{"compound": "formation of Co(CO)3* and CH2CHCH2* from Co(CH2CHCH2)(CO)3* on the Si-terminated (111) face of CoSi2 precoated with silicon at 16.1 at./nm²", "system": "periodic surface cell of 1.49 square nanometres", "method": "rev-vdW-DF2", "remark": "this method missed its lab check on clean surfaces' barriers", "activation energy (Ea) relative to the adsorbed reactant state [eV]": 1.21, "apparent activation energy relative to the gas-phase reactant [eV]": 0.25}
{"compound": "surface reaction CC(CF3)O_ads → CF3CO_ads + C_ads over Rh(100)", "method": "r2SCAN+rVV10//rev-vdW-DF2", "remark": "the same calculation in rev-vdW-DF2 missed its lab check", "activation energy (Ea) relative to the adsorbed reactant state [eV]": 0.72}
{"compound": "loss of one H atom from adsorbed H2O to the Mo(110) surface, leaving OH* and H*, at a chlorine precoverage of 8.9 atoms per nm²", "system": "periodic surface cell of 1.12 square nanometres", "method": "optB88-vdW//rev-vdW-DF2", "remark": "the same calculation in rev-vdW-DF2 missed its lab check on clean surfaces' barriers; the barrier may be too high, as the path starts above the reactants' lowest state; the layer rearranges into a higher form than its reference, and a lower one may exist", "activation energy (Ea) relative to the adsorbed reactant state [eV]": 1.10, "apparent activation energy relative to the gas-phase reactant [eV]": 0.92}
{"compound": "the reaction CH3CH(CH3)OH* → CH3CH(CH2)OH* + H* on Ru(0001) precovered with 1.9 (Cp) per nm²", "system": "1.59 nm² cell", "method": "r2SCAN+rVV10//rev-vdW-DF2", "remark": "the same calculation in rev-vdW-DF2 missed its lab check on clean surfaces' barriers", "activation energy (Ea) relative to the adsorbed reactant state [eV]": 0.65}
{"compound": "Ir(acac)(CO)2* → Ir(acac)(CO)* + CO* on Ir(111) with 5.6 NH nm⁻² preadsorbed", "system": "1.61 nm² cell, acac: acetylacetonate", "method": "r2SCAN+rVV10//rev-vdW-DF2", "remark": "the same calculation in rev-vdW-DF2 missed its lab check on clean surfaces' barriers; the layer has a lower arrangement that the search missed; the search may have missed a lower arrangement of the layer", "activation energy (Ea) relative to the adsorbed reactant state [eV]": 0.83, "apparent activation energy relative to the gas-phase reactant [eV]": -2.13, "ETS(covered) − ETS(clean), both relative to the gas phase [eV]": 1.08}
{"compound": "the reaction SiH2I2* → SiHI2* + H* on Si-terminated tetragonal WSi2(112) precovered with 9.6 CO per nm²", "system": "1.24 nm² cell", "method": "RPBE//rev-vdW-DF2", "remark": "the surface itself rearranges; the layer rearranges into a lower form than its reference; an adsorbed state may be short-lived; the layer has a lower arrangement that the search missed; counts from the reactant's rearranged layer; the search may have missed a lower arrangement of the layer; may include a further rebuilding of the surface; the layer is metastable; only an estimate, as no saddle converged; the reactant is unbound in this method, so this means little; the top lies below the separated reactants or products", "activation energy (Ea) relative to the adsorbed reactant state [eV]": 1.64}
{"compound": "reaction Si2H6* → 2 SiH3* on Ni/Si-terminated NiSi(111) precovered with 0.6 iPr-dad per nm²", "system": "1.54 nm² cell, iPr-dad: 1,4-diisopropyl-1,4-diazabutadiene", "method": "optB88-vdW//rev-vdW-DF2", "remark": "the same calculation in rev-vdW-DF2 missed its lab check on clean surfaces' barriers; an adsorbed state may be short-lived", "activation energy (Ea) relative to the adsorbed reactant state [eV]": 0.52}
{"compound": "the reaction CH3C* → CH3* + C* on Al-terminated NiAl(100)", "method": "optB88-vdW//rev-vdW-DF2", "remark": "the same calculation in rev-vdW-DF2 missed its lab check", "activation energy (Ea) relative to the adsorbed reactant state [eV]": 1.47}
{"compound": "Pt(CH2CHCH)(ads) → Pt(ads) + CH2CHCH(ads) on Pt(111)", "method": "r2SCAN+rVV10//rev-vdW-DF2", "remark": "the same calculation in rev-vdW-DF2 missed its lab check", "activation energy (Ea) relative to the adsorbed reactant state [eV]": 0.68}
{"compound": "reaction AlH2(N(CH3)3)* → AlH(N(CH3)3)* + H* on Al/Cu-terminated θ-CuAl2(101)", "method": "rev-vdW-DF2", "remark": "this method missed its lab check", "activation energy (Ea) relative to the adsorbed reactant state [eV]": 0.18}
{"compound": "the reaction Hf(N(CH3)2)Cp(NH)* → Hf(N(CH3)2)(Cp)* + NH* on Hf/N-terminated HfN(100)", "method": "r2SCAN+rVV10//rev-vdW-DF2", "remark": "the same calculation in rev-vdW-DF2 missed its lab check", "activation energy (Ea) relative to the adsorbed reactant state [eV]": 2.07}
{"compound": "splitting of CCHCHCC* into CHCC* and CHC* on the Mo5Si3(110) surface with silicon as the outermost layer", "method": "optB88-vdW//rev-vdW-DF2", "remark": "the same calculation in rev-vdW-DF2 missed its lab check", "activation energy (Ea) relative to the adsorbed reactant state [eV]": 1.91}
{"compound": "reaction CH3C(CH2)CH2* → tmm* + H* on Al/Ru-terminated RuAl(110)", "system": "tmm: trimethylenemethane", "method": "optB88-vdW//rev-vdW-DF2", "remark": "the same calculation in rev-vdW-DF2 missed its lab check; a stray imaginary mode, so a lower structure may lie near", "activation energy (Ea) relative to the adsorbed reactant state [eV]": 0.66}
{"compound": "reaction Co(iPr-amd)2* → Co(CH3CH(CH3)NC(CH3)NC(CH3)CH3)(iPr-amd)* + H* on Co/Si-terminated CoSi(100) precovered with 14.1 Si per nm²", "system": "1.56 nm² cell, iPr-amd: N,N'-diisopropylacetamidinate", "method": "rev-vdW-DF2", "remark": "this method missed its lab check on clean surfaces' barriers; the surface itself rearranges; DFT didn't follow the whole path", "activation energy (Ea) relative to the adsorbed reactant state [eV]": 1.32, "apparent activation energy relative to the gas-phase reactant [eV]": -0.94}
{"compound": "CNH* → CN* + H* on the Al-terminated Ni2Al3(10-11) surface", "method": "RPBE//rev-vdW-DF2", "activation energy (Ea) relative to the adsorbed reactant state [eV]": 1.52}